{"formula": "alpha-Al2O3", "sg": "R-3c", "case": "Pd-for-Al substitution, charge -1, spin 1, about C3 symmetry, nucleus: Al with 6 O at 1.84 to 2.01 Å, 2.8 Å from the atom with the most spin, mean of 3 alike", "xc": "r²SCAN on HSE06 geometries", "²⁷Al nuclear quadrupole coupling constant (NQCC) [MHz]": -1.61, "atomic spin population (Voronoi partitioning) [electrons]": -0.003}
{"formula": "3C polytype of SiC (F-43m) with selenium substituting for 6.25% of the carbon at a dopant density of 3.0×10²¹ cm⁻³", "case": "periodically repeated neutral dopants, lattice constants fixed at the undoped r2SCAN values, no SOC", "xc": "TASK on r²SCAN geometries", "remark": "not checked against measurements", "electron Fermi energy (EF − Ec) from the unperturbed host band structure at the same carrier concentration [eV]": 1.512, "Fermi-level density of states N(EF) for the same number of electrons in rigid host bands [per eV per cm³]": 7.5e+21}
{"formula": "cubic Nb3Al", "sg": "Pm-3n", "case": "freestanding [100]-oriented nanowire, 0.59 nm in diameter,, 8 atoms/cell, cell formula Al2Nb6", "xc": "r²SCAN", "fractional coordination loss 1 − ⟨Z⟩/Z_bulk of the ideal cut (neighbors within 3.49 Å) [%]": 48, "fraction of undercoordinated atoms in the ideal bulk-cut structure [%]": 100}
{"formula": "amorphous In-Ga-Zn oxide (In:Ga:Zn = 1:4:1)", "case": "O atom (of a hydroxyl; neighbours Ga at 2.01 Å (which has 5 O), Ga at 2.12 Å (6 O), In at 2.26 Å (5 O); H at 0.989 Å; 0.99 Å from the defect) at interstitial H (charge +1; as a hydroxyl; nearest metals Ga at 2.4 Å, Ga at 2.5 Å, Ga at 2.6 Å, Ga at 2.6 Å and In at 2.7 Å), 1 eV broadening, energy scale calibrated to ZnO's measured peak", "xc": "r²SCAN with half a core hole", "remark": "not checked against measurements; a learned potential made the glass", "O K-edge XAS peak cross-section (1st of 3 peaks) [Mb]": 1.04, "O K-edge XAS intensity at the top of peak 2 of 3 (as a cross section) [Mb]": 1.11, "σ_abs at the 3rd of 3 O K-edge peaks [Mb]": 1.22}